With r2SCAN, we obtain for SiOS in I41/a, tetragonal a density of 2.23 g/cm³, an energy above competing phases of 45 meV/atom and a cohesive energy of 5.33 eV/atom.
With revTPSS, we obtain for Sc2TaC2N in P-3m1, trigonal a formation energy of -1.21 eV/atom.
With r2SCAN+rVV10, we obtain for Pt5Hf4GeS20 in C2/m, monoclinic a bulk modulus of 42 GPa.
Calculations on Nb2Co2InBi in I-42d, tetragonal with r2SCAN+rVV10 yield a bulk modulus of 161 GPa.
Calculations on tantalum diboride in R-3m, rhombohedral with PBEsol yield a formation energy of -0.72 eV/atom. As measured, TaB2 (AlB2 type, P6/mmm) has a formation enthalpy of -52 kcal/mol (298 K).
With r2SCAN, we obtain for CsB2PO6 in Pna21, orthorhombic a bulk modulus of 29 GPa.
Calculations on Ge3TeSe2 in P3m1, trigonal with Meep, on r2SCAN+rVV10 with the gap of HSE06 yield a wire-grid extinction ratio at 365 nm of 36.0 dB and a wire-grid transmittance at 365 nm of 69 %.
Calculations on a (0001)-oriented surface of Mo2SiAs in P-6m2, hexagonal with PBEsol yield a work function of 5.15 eV.
Calculations on Mg2Cu2SnGe in P-4m2, tetragonal with r2SCAN+rVV10, from the optical spectrum yield a plasma energy of the free electrons of 6.80 eV.
With r2SCAN, we obtain for a (31-2)-oriented surface of Sn4SbPTe4 in C2/m, monoclinic a surface energy of 0.18 J/m2.
Calculations on ordered Mg0.5Cd0.5Sb2 in F222, orthorhombic (temperature: 300) with Boltzmann equation in r2SCAN+rVV10 yield a mean lattice thermal conductivity at 300 K by the Boltzmann equation in r2SCAN of 2.34 W/(m K), a lattice thermal conductivity in its worst direction at 300 K by the Boltzmann equation in r2SCAN of 1.67 W/(m K), a ratio of the best direction's lattice thermal conductivity to the worst's at 300 K by the Boltzmann equation in r2SCAN of 1.76, a mean width of the phonons, as a share of their frequency, at 300 K by the Boltzmann equation in r2SCAN of 1.60 % and a share of the lattice thermal conductivity that is tunnelling between modes at 300 K by the Boltzmann equation in r2SCAN of 2.00 %.
Calculations on Na2InBO4 in I-4, tetragonal with r2SCAN yield a volume of 11.8 Å³/atom.